Computed values

| formula | symmetry | case | method | result |
|---|---|---|---|---|
| MgIn₇La₄Pt₂Li₂ | #1 | biaxial ε_∥ = -1%, (001) plane | r²SCAN | distance from Li to its farthest first-shell neighbor 3.408 Å; relative change in the (001) interplanar spacing 0.859 % |
| LiCuZnHfS₄ | #16 | - | HSE06 | distance from Li to its farthest first-shell neighbor 2.401 Å |
| Li₅NBr₂ | #71 | biaxial ε_∥ = -1.5%, (001) plane | HSE06 | distance from Li to its farthest first-shell neighbor 1.912 Å; relative change in the (001) interplanar spacing 0.854 % |
| LiHTe | #26 | biaxial ε_∥ = +2.25%, (100) plane | GGA-PBEsol | distance from Li to its farthest first-shell neighbor 2.822 Å; relative change in the (100) interplanar spacing -2.193 % |